Computed values

Q: What does DFT (r2SCAN) give for Zr (P6_3/mmc) (under (10-10)[-12-10] shear, all other stress components relaxed)?
A: The volume change (at 8.8% shear strain) is -0.1 %, the volume change (at 9.6% shear strain) is -0.1 %, the volume change (at 10.5% shear strain) is -0.2 % and the volume change (at 14% shear strain) is -0.6 %.

Q: What does HSE06-D3(BJ)//r2SCAN+rVV10 with a CCSD(T) cluster correction give for the etch step (*Si)3Si(OCH3) + HF(g) → (*Si)2SiF(OCH3) + *SiH (HF breaking the Si-Si back bond) on Si(111):H (1 H per top Si) (periodic slab with a lateral area of 1.15 nm²) (remark: r2SCAN+rVV10 missed its lab check on barriers)?
A: The activation barrier (from the adsorbed state) is 2.29 eV, the transition-state energy (relative to the separated reactants) is 1.92 eV and the reverse barrier is 2.37 eV.

Task: estimate the rev-vdW-DF2 result for the band of the O-H stretch of weakly hydrogen-bonded OH bonded to Ga and In (one mode per cell) at the reacting site after the step O-H* + SiH3(NiPr2) → O-SiH3* + HNiPr2 on a-InGaZnO4 terminated by OH at an areal density of 6.9 nm⁻² (lateral cell size 1.2 nm²) (remark: such values missed their lab check in r2SCAN+rVV10; one small patch, and a learned potential made the glass; the product may have lower forms).
Answer: harmonic wavenumber 3545 cm-1

Task: estimate the r2SCAN+rVV10 result for a surface Co atom (bonded to 9 Co, and to N of the adsorbate; 0.1 Å above the adsorbate-free surface's top heavy atom; one of 3 alike) beside the adsorbed product of the step NMe2* → NMe* + CH3* (earlier: NMe2 is adsorbed alone) on bare (0001)-oriented cobalt surface (θ = 1.19 nm⁻²) (remark: the product may have lower forms).
Answer: shortest bond length Co-Co 2.42 Å, longest bond length Co-Co 2.50 Å and bond length Co-N (to the adsorbate) 1.89 Å

Q: What does r2SCAN with half a core hole give for an O atom (neighbours In at 2.04 Å (which has 5 O), In at 2.12 Å (6 O), In at 2.23 Å (6 O), Zn at 2.25 Å (5 O); 3.05 Å from the defect) at an O vacancy (charge +2; the missing O was bonded to 2 In, 1 Ga and 1 Zn; nearest metals In at 2.3 Å, Zn at 2.5 Å, Ga at 2.8 Å, In at 2.8 Å and Ga at 3.0 Å) in amorphous In-Ga-Zn oxide (In:Ga:Zn = 1:1:2) (remark: such values missed their lab check; a learned potential made the glass)?
A: The shift of the onset of the O K-edge absorption (relative to the same atom without the defect) is -0.67 eV and the shift of the centroid of the O K-edge absorption (relative to the same atom without the defect) is -0.01 eV.

Q: What does DFT (r2SCAN) give for Cl-for-Ti substitutional defect at the coincidence heterointerface between C54 TiSi2(001) and N-terminated TiN(111) (substituting on the most open Ti site, one solute atom per 1.38 nm², matched at 7:19 surface cells, rotated by 4.2°, TiN strained by -3.1% and -3.6%, with a the shortest axis and c the longest) (remark: not checked against measurements; an idealized interface, with no sites tried inside the TiN; the solute relaxes over 1 Å off that site)?
A: The segregation energy from a substitutional site in bulk TiSi2 (negative if bound) is -1.63 eV.

Q: What does DFT (r2SCAN) give for a Ga atom (bonded to 4 O; 3.46 Å from the defect) at interstitial H (charge -1; as a hydroxyl; nearest metals Zn at 2.4 Å, Ga at 2.5 Å, Ga at 2.6 Å, Zn at 2.6 Å and Ga at 2.9 Å) in amorphous gallium zinc oxide with an atomic Ga:Zn ratio of 1:1 (remark: such values missed their lab check; a learned potential made the glass; metals trap two of the electrons)?
A: The quadrupole coupling C_Q of ⁷¹Ga is -9.1 MHz and the field-gradient asymmetry η is 0.56.

Task: estimate the rev-vdW-DF2 on r2SCAN+rVV10 geometries result for the reaction Ca-O + NH3 → Ca-NH2 + H-O of one molecule with one Ca-O bond in amorphous CaMgSi2O6 (at one 2.44 Å bond picked as typical, with the attacked Ca bonded to 5 O, and the leaving O to 1 Si, 1 Mg and 2 Ca at angles of 90°, 95° and 123° to the bond) (remark: barely checked against measurements; a learned potential made the glass; other bonds change too; probably about 0.2 eV too low, to judge by coupled cluster on molecules; the search is unsure in glasses with a metal; a higher saddle may lie on the way).
Answer: transition-state energy (relative to the free gas and the empty glass) 2.30 eV and activation barrier (from the molecule's lowest state beside the bond) 1.80 eV

Task: estimate the r2SCAN+rVV10//rev-vdW-DF2 result for Hf(CH3O)* + H* → Hf* + CH3OH* on Si-terminated HfSi(210) (axes b < c < a) (remark: the same calculation in rev-vdW-DF2 missed its lab check; the saddle is only one stage's, and another may be higher; the barrier may be too low, as DFT didn't follow the whole path; DFT didn't follow the whole path).
Answer: activation barrier from the separately adsorbed reactants 2.52 eV

Task: estimate the r2SCAN+rVV10 result for a shorted capacitor of wurtzite Al0.67Sc0.33N (0001) on Al(111) and under Ru(0001) (8 cation planes thick, ordered alloy with zigzag chains of the rarer cation, fcc Al and hcp Ru strained to fit the film, abrupt single-domain model, polarized away from the top interface, planes counted from the interface that the polarization points away from) (remark: not checked against measurements).
Answer: density of states at the Fermi level in cation plane 7 0.0059 per eV per cation and density of states at the Fermi level in cation plane 8 0.044 per eV per cation

Q: What does r2SCAN+rVV10 give for a supported Bi_3 cluster on hydroxylated α-Al2O3(0001) at a bridging-OH density of 15.3 nm⁻² (most favorable adsorption geometry found, cluster unreacted with the surface) (remark: this method missed its lab check; the flat form isn't level)?
A: The binding energy per atom against isolated adatoms (positive if bound) is 1.49 eV, the energy to detach one atom as an isolated adatom is 2.20 eV and the binding energy per atom against free atoms (positive if bound) is 1.78 eV.

Q: What does r2SCAN on HSE06 geometries give for the Li_Ga–N_O complex in beta-Ga2O3 (charge 0, spin 1/2, on the O site with 3 Ga at a mean 1.91 Å and the Ga site with 6 O at a mean 2.00 Å, about C1 symmetry, nucleus: N with 1 O at 1.36 Å and 2 Ga at 1.94 to 2.11 Å, part of the defect and with the most spin) (remark: in a test radical the isotropic part was over 25% off the all-electron value)?
A: The isotropic ¹⁴N hyperfine coupling a is 59.5 MHz and the axial ¹⁴N hyperfine coupling b (A∥ = a + 2b) is 38.5 MHz.

Q: What does HSE06 on r2SCAN geometries give for an O atom (bonded to 3 In and 1 Ga at 1.89 to 2.28 Å) in amorphous In-Ga oxide (In:Ga = 3:1) (defect-free, quenched sample 5) (remark: such values missed their lab check; a learned potential made the glass)?
A: The quadrupole coupling C_Q of ¹⁷O is 1.76 MHz.

Task: estimate the hybrid DFT (HSE06) result for a Ge vacancy near the SiO2/Si0.75Ge0.25(110) interface (Si0.75Ge0.25 strained to Si) (4.8 Å within the Si0.75Ge0.25 at interface 1, 1×Ge + 3×Si bonds at the site, EF = VBM(Si0.75Ge0.25), referenced to Ge) (remark: one site in one model; a nearby site is lower; a lower state of another sort isn't counted; not checked against measurements).
Answer: formation energy (charge 0) 3.44 eV

Q: What does hybrid DFT (HSE06) give for a Pt_Zr center in ordered Hf0.5Zr0.5O2 (Cmmm) (using elemental reference phases for the atomic chemical potentials) (remark: a hybrid suits this metal reservoir poorly; not checked against measurements)?
A: The formation energy with Fermi level at valence band top (charge -2) is 16.45 eV and the formation energy with Fermi level at valence band top (charge -4) is 24.43 eV.

Task: estimate the harmonic transition-state theory on RPBE//rev-vdW-DF2 result for CH3CH2I* → CH2CH2I* + H* on Ru(0001) precovered with 2.0 CH2CHCHCH2/nm² (simulation cell of 1.02 nm² in the surface plane) (remark: any barrier to entering the layer is left out; the saddle is mainly another motion than the bond's breaking; further bonds break past the saddle).
Answer: log10 of the reaction probability per collision from the gas (300 °C, if the layer doesn't block it) -6.1